one W atom on free-standing monolayer 1H-WSe2 with O in place of one Se of the upper face; rev-vdW-DF2 on r²SCAN+rVV10 geometries (remark: not checked against measurements; the top is a crossing of two electronic states; a trap on the path costs more to leave; from below, a trap on the path costs more to leave; assumes that the spin changes freely; this method shows no barrier at that structure); barrier to pass through the sheet from where it lands (from below) -0.13 eV
one iridium atom on free-standing monolayer 1H-WSe2 with one tungsten vacancy; rev-vdW-DF2 on r²SCAN+rVV10 geometries (remark: not checked against measurements; a trap on the path costs more to leave; from below, a trap on the path costs more to leave; leaving the opening costs more); barrier to pass through the sheet from where it lands (from above) 0.11 eV; barrier to pass through the sheet from where it lands (from below) 0.11 eV
one Ir atom on a free-standing graphene membrane from which one C atom has been removed; RPBE on r²SCAN+rVV10 geometries (remark: not checked against measurements; leaving the opening costs more); barrier to pass through the sheet from where it lands 3.64 eV
single Pb atom on freestanding 1H-MoS2 monolayer with an S divacancy formed by removing the top and bottom S atoms of one column; rev-vdW-DF2 on r²SCAN+rVV10 geometries (remark: not checked against measurements); barrier to pass through the sheet from where it lands 4.58 eV
one Nb atom on free-standing graphene with a single C vacancy; RPBE on r²SCAN+rVV10 geometries (remark: not checked against measurements; leaving the opening costs more); barrier to pass through the sheet from where it lands 4.05 eV
one Au atom on free-standing monolayer h-BN with a single B vacancy, at 2% biaxial tension; RPBE on r²SCAN+rVV10 geometries (remark: not checked against measurements; assumes that the spin changes freely; leaving the opening costs more); barrier to pass through the sheet from where it lands 0.73 eV
one Ag atom on free-standing monolayer 1H-WS2 with O in place of one S of the upper face; rev-vdW-DF2 on r²SCAN+rVV10 geometries (remark: not checked against measurements); barrier to pass through the sheet from where it lands (from above) 7.24 eV; barrier to pass through the sheet from where it lands (from below) 7.21 eV
one Pb atom on a free-standing graphene membrane from which one C atom has been removed; HSE06+rVV10 on r²SCAN+rVV10 geometries (remark: not checked against measurements); barrier to pass through the sheet from where it lands 5.53 eV